Crystal & Space group & System & Theory & Result \\
\hline
CrGeAsO₆ & P312 & temperature: 300 & Boltzmann equation in PET-OMat, on a structure that the potential relaxed and DFT didn't & share of the lattice thermal conductivity that is tunnelling between modes at 300 K by the Boltzmann equation in a learned potential 1.49 %; share of the heat-carrying phonons' scattering that is by four-phonon collisions at 300 K by the Boltzmann equation in a learned potential 1.8 %; free path beyond which half of the heat is carried at 300 K by the Boltzmann equation in a learned potential 66.8 nm; lattice thermal conductivity along a at 300 K by the Boltzmann equation in a learned potential 21.96 W/(m K); lattice thermal conductivity along b at 300 K by the Boltzmann equation in a learned potential 21.96 W/(m K); lattice thermal conductivity along c at 300 K by the Boltzmann equation in a learned potential 17.57 W/(m K) \\
Ta₄C₃Se₂ & P-3m1 & - & r2SCAN+D4 & energy of formation -0.79 eV/atom \\
Sr₆CaBi₂F₁₀(101) slab & I4/mmm & - & r²SCAN & surface energy 0.61 J/m2 \\
Be12SiB6 & Cm & - & r²SCAN & density 2.23 g/cm³; energy above competing phases 31 meV/atom; cohesive energy 4.62 eV/atom; states at Fermi level 0.13 per eV per atom \\
NiPd₂P₄S₂ & P2₁/c & - & r2SCAN+rVV10 & energy of formation -0.47 eV/atom \\
ScNiZn(041) slab & Cmcm & no spin & r²SCAN & work function 3.59 eV \\
RbIr₂B₂ & I4/mmm & - & r2SCAN, from the optical spectrum & plasma energy of the free electrons 3.47 eV \\
Sn₄Ge₄SeS₇(102) slab & P2₁ & - & r2SCAN+rVV10 & surface energy 0.52 J/m2 \\